Calculated properties

We ran HSE on the (Si$_{\mathrm{Zr}}$–C$_{\mathrm{O}}$) defect complex in m-ZrO$_2$ (charge +1, spin 1/2, on the O site with 4 Zr at a mean 2.21 Å, about C1 symmetry, nucleus: Zr with 7 O at 2.02 to 2.41 Å, 3.39 Å from the atom with the most spin) (remark: this charge is never the stable one; the isotropic part lacks core polarization) and found that its axial hyperfine parameter b of ⁹¹Zr (defined by A∥ = a + 2b) is -1.68 MHz.